Calculated properties

1. CsAcSe2 (P63/mmc): SevenNet-l3i5+D3(BJ) (machine-learned potential) Voigt–Reuss–Hill shear modulus 14.23 GPa, modulus of elasticity (Hill average) 36.71 GPa, stiffness matrix element C11 46.69 GPa, stiffness matrix element C12 21.10 GPa, stiffness matrix element C13 20.33 GPa, stiffness matrix element C33 45.57 GPa
2. w-BN (P63mc): GGA-PBEsol Voigt–Reuss–Hill shear modulus 389.4 GPa, modulus of elasticity (Hill average) 875.0 GPa, stiffness matrix element C11 952.6 GPa, stiffness matrix element C12 140.8 GPa, stiffness matrix element C13 62.39 GPa, stiffness matrix element C33 1052 GPa; vs experiment: BN (cubic, F-43m): shear modulus = 409 GPa; BN (hexagonal, P63/mmc): Young's modulus = 85.5 GPa (ceramic, 298 K, hot-pressed, parallel to pressing direction)
3. Ru3CaB2 (P6/mmm): SevenNet-l3i5 (machine-learned potential) Voigt–Reuss–Hill shear modulus 78.41 GPa, modulus of elasticity (Hill average) 210.2 GPa, stiffness matrix element C11 287.2 GPa, stiffness matrix element C12 185.3 GPa, stiffness matrix element C13 162.1 GPa, stiffness matrix element C33 394.6 GPa
4. Au5Co (Cmmm): EAM (force field) (remark: not the ground state; doubtful: it relaxed to a cell whose proportions differ from the given one's by over 8%) Voigt–Reuss–Hill shear modulus 36.18 GPa, modulus of elasticity (Hill average) 101.6 GPa, Poisson's ratio (Voigt–Reuss–Hill average) 0.404, aggregate compressional wave velocity VP 3.524 km/s, polycrystalline shear wave velocity 1.415 km/s, θD^el 189.4 K
5. In4SeS3 (Pm): SevenNet-0+D3(BJ) (machine-learned potential) Voigt–Reuss–Hill shear modulus 15.12 GPa, modulus of elasticity (Hill average) 39.96 GPa, highest phonon frequency at q = 0 for the cell used in the calculation 290.2 cm^-1, enthalpy of mixing ΔH_mix from the R-3m end members InS and InSe 4.463 meV per atom, Poisson's ratio (Voigt–Reuss–Hill average) 0.322
6. ordered Mg0.5Zn0.5Cu2 (F-43m): PET-OMat-S (machine-learned potential) Voigt–Reuss–Hill shear modulus 36.07 GPa, modulus of elasticity (Hill average) 96.59 GPa, stiffness matrix element C11 135.7 GPa, stiffness matrix element C12 82.15 GPa, stiffness matrix element C44 44.05 GPa, Poisson's ratio (Voigt–Reuss–Hill average) 0.339
7. Cu3CoMg2 (R-3m): PET-OMat-S (machine-learned potential) Voigt–Reuss–Hill shear modulus 45.28 GPa, modulus of elasticity (Hill average) 117.6 GPa, stiffness matrix element C11 164.3 GPa, stiffness matrix element C12 60.06 GPa, stiffness matrix element C13 64.73 GPa, stiffness matrix element C33 171.0 GPa
8. TlKRb2Cl4 (P2/m): PET-OMat-S (machine-learned potential) Voigt–Reuss–Hill shear modulus 7.89 GPa, modulus of elasticity (Hill average) 20.21 GPa, Poisson's ratio (Voigt–Reuss–Hill average) 0.280, aggregate compressional wave velocity VP 2.821 km/s, polycrystalline shear wave velocity 1.560 km/s, θD^el 157.3 K
9. NaRhTe2 (R-3m): DFT-LDA Voigt–Reuss–Hill shear modulus 23.20 GPa, modulus of elasticity (Hill average) 59.94 GPa, stiffness matrix element C11 113.6 GPa, stiffness matrix element C12 40.20 GPa, stiffness matrix element C13 29.94 GPa
10. Cu3RhMg4 (P4/mmm): PET-MAD-S 1.6 (machine-learned potential) Voigt–Reuss–Hill shear modulus 33.16 GPa, modulus of elasticity (Hill average) 88.03 GPa, stiffness matrix element C11 159.5 GPa, stiffness matrix element C12 19.82 GPa, stiffness matrix element C13 75.74 GPa, stiffness matrix element C33 103.1 GPa
11. ScCsTe2 (R3m): PET-OMat-S+D3(BJ) (machine-learned potential) Voigt–Reuss–Hill shear modulus 18.36 GPa, modulus of elasticity (Hill average) 46.14 GPa, stiffness matrix element C11 50.01 GPa, stiffness matrix element C12 18.79 GPa, stiffness matrix element C13 20.34 GPa, stiffness matrix element C33 68.82 GPa
12. Al3In3P2Sb4 (P3m1): N12 Voigt–Reuss–Hill shear modulus 28.74 GPa, modulus of elasticity (Hill average) 73.46 GPa, stiffness matrix element C11 96.00 GPa, stiffness matrix element C12 39.17 GPa, stiffness matrix element C13 27.80 GPa, stiffness matrix element C33 114.7 GPa
13. Sr3Ca2ZnN3Cl3 (Cm): PET-MAD-S 1.6+D3(BJ) (machine-learned potential) Voigt–Reuss–Hill shear modulus 37.05 GPa, modulus of elasticity (Hill average) 91.50 GPa, highest phonon frequency at q = 0 for the cell used in the calculation 449.1 cm^-1, enthalpy of mixing ΔH_mix from the R3m end members SrCaNCl and SrZnNCl -48.51 meV per atom, Poisson's ratio (Voigt–Reuss–Hill average) 0.235, aggregate compressional wave velocity VP 5.261 km/s
14. CdZnSrF6 (P312): SevenNet-0 (machine-learned potential) Voigt–Reuss–Hill shear modulus 22.38 GPa, modulus of elasticity (Hill average) 60.21 GPa, highest phonon frequency at q = 0 for the cell used in the calculation 400.5 cm^-1, enthalpy of mixing ΔH_mix from the P-31m end members SrZn2F6 and SrCd2F6 4.958 meV per atom, Poisson's ratio (Voigt–Reuss–Hill average) 0.345, aggregate compressional wave velocity VP 4.655 km/s
15. In3AlSb3As (Pmm2): PET-OMat-S (machine-learned potential) Voigt–Reuss–Hill shear modulus 22.31 GPa, modulus of elasticity (Hill average) 56.97 GPa, Poisson's ratio (Voigt–Reuss–Hill average) 0.277, empirical-model Hv 3.369 GPa, aggregate compressional wave velocity VP 3.760 km/s, polycrystalline shear wave velocity 2.089 km/s
16. Y2Cu2Zn (Immm): PET-MAD-S 1.6 (machine-learned potential) Voigt–Reuss–Hill shear modulus 27.96 GPa, modulus of elasticity (Hill average) 74.45 GPa, Poisson's ratio (Voigt–Reuss–Hill average) 0.332, aggregate compressional wave velocity VP 4.196 km/s, polycrystalline shear wave velocity 2.106 km/s, θD^el 261.2 K
17. AgLaOS (P4/nmm): r²SCAN Voigt–Reuss–Hill shear modulus 38.31 GPa, modulus of elasticity (Hill average) 99.07 GPa, stiffness matrix element C11 158.8 GPa, stiffness matrix element C12 55.07 GPa, stiffness matrix element C13 53.75 GPa
18. ordered PbS0.4Se0.2Te0.4 (C2/m): MACE-MPA-0 (machine-learned potential) Voigt–Reuss–Hill shear modulus 21.05 GPa, modulus of elasticity (Hill average) 53.97 GPa, Poisson's ratio (Voigt–Reuss–Hill average) 0.282, aggregate compressional wave velocity VP 3.007 km/s, polycrystalline shear wave velocity 1.657 km/s, θD^el 174.9 K
19. Hg2Zn2Se3S (C2): GGA-PBEsol Voigt–Reuss–Hill shear modulus 21.27 GPa, modulus of elasticity (Hill average) 57.09 GPa, highest phonon frequency at q = 0 for the cell used in the calculation 300.8 cm^-1, enthalpy of mixing ΔH_mix from the I-42d end members HgZnS2 and HgZnSe2 3.055 meV per atom, Poisson's ratio (Voigt–Reuss–Hill average) 0.342, aggregate compressional wave velocity VP 3.611 km/s
20. Pd4Mo (I4/m): MEAM (force field) Voigt–Reuss–Hill shear modulus 59.25 GPa, modulus of elasticity (Hill average) 162.8 GPa, stiffness matrix element C11 280.5 GPa, stiffness matrix element C12 171.1 GPa, stiffness matrix element C13 191.3 GPa, stiffness matrix element C33 262.0 GPa
21. NbW3 (Immm): SevenNet-0 (machine-learned potential) Voigt–Reuss–Hill shear modulus 51.51 GPa, modulus of elasticity (Hill average) 146.1 GPa, Poisson's ratio (Voigt–Reuss–Hill average) 0.418, aggregate compressional wave velocity VP 4.761 km/s, polycrystalline shear wave velocity 1.789 km/s, θD^el 236.8 K
22. Al2CaSb2 (R-3m): PET-OMAD-S (machine-learned potential) Voigt–Reuss–Hill shear modulus 28.85 GPa, modulus of elasticity (Hill average) 72.08 GPa, stiffness matrix element C11 96.53 GPa, stiffness matrix element C12 24.52 GPa, stiffness matrix element C13 29.73 GPa, stiffness matrix element C33 72.69 GPa
23. In3Rh2Zr3 (P-62m): PET-OMAD-S (machine-learned potential) Voigt–Reuss–Hill shear modulus 58.60 GPa, modulus of elasticity (Hill average) 151.4 GPa, stiffness matrix element C11 201.4 GPa, stiffness matrix element C12 89.67 GPa, stiffness matrix element C13 88.97 GPa, stiffness matrix element C33 159.2 GPa
24. Ga2Al2N3P (Cmm2): r²SCAN Voigt–Reuss–Hill shear modulus 92.47 GPa, modulus of elasticity (Hill average) 232.0 GPa, Poisson's ratio (Voigt–Reuss–Hill average) 0.255, empirical-model Hv 13.96 GPa, aggregate compressional wave velocity VP 8.118 km/s
25. BiNbO4 (P2/c): SevenNet-0+D3(BJ) (machine-learned potential) Voigt–Reuss–Hill shear modulus 45.03 GPa, modulus of elasticity (Hill average) 118.9 GPa, Poisson's ratio (Voigt–Reuss–Hill average) 0.321, aggregate compressional wave velocity VP 4.757 km/s, polycrystalline shear wave velocity 2.445 km/s, θD^el 342.8 K
26. RbK2I3 (P-3m1): SevenNet-l3i5+D3(BJ) (machine-learned potential) Voigt–Reuss–Hill shear modulus 3.24 GPa, modulus of elasticity (Hill average) 8.88 GPa, stiffness matrix element C11 16.69 GPa, stiffness matrix element C12 6.95 GPa, stiffness matrix element C13 11.17 GPa, stiffness matrix element C33 11.86 GPa
27. MoZn5 (Cmmm): MACE-MPA-0 (machine-learned potential) Voigt–Reuss–Hill shear modulus 49.35 GPa, modulus of elasticity (Hill average) 131.0 GPa, Poisson's ratio (Voigt–Reuss–Hill average) 0.328, aggregate compressional wave velocity VP 4.866 km/s, polycrystalline shear wave velocity 2.464 km/s, θD^el 338.0 K
28. ZrSrF6 (Fm-3m): GGA-PBEsol Voigt–Reuss–Hill shear modulus 18.95 GPa, modulus of elasticity (Hill average) 50.56 GPa, Poisson's ratio (Voigt–Reuss–Hill average) 0.335
29. Pt2S2ClF3 (P1): rVV10 Voigt–Reuss–Hill shear modulus 10.22 GPa, modulus of elasticity (Hill average) 26.78 GPa, Poisson's ratio (Voigt–Reuss–Hill average) 0.310
30. Zn2CdCu3O6 (P3m1): SevenNet-l3i5 (machine-learned potential) Voigt–Reuss–Hill shear modulus 14.95 GPa, modulus of elasticity (Hill average) 43.01 GPa, stiffness matrix element C11 143.8 GPa, stiffness matrix element C12 114.7 GPa, stiffness matrix element C13 96.10 GPa, stiffness matrix element C33 146.0 GPa
31. MgZn4S4Te (R3m): MACE-MPA-0 (machine-learned potential) Voigt–Reuss–Hill shear modulus 22.46 GPa, modulus of elasticity (Hill average) 59.37 GPa, stiffness matrix element C11 85.30 GPa, stiffness matrix element C12 41.51 GPa, stiffness matrix element C13 34.94 GPa, stiffness matrix element C33 107.0 GPa
32. Sn4Cu2Ag (R-3m): GGA-PBEsol Voigt–Reuss–Hill shear modulus 25.32 GPa, modulus of elasticity (Hill average) 68.63 GPa, stiffness matrix element C11 109.3 GPa, stiffness matrix element C12 68.95 GPa, stiffness matrix element C13 57.89 GPa, stiffness matrix element C33 123.2 GPa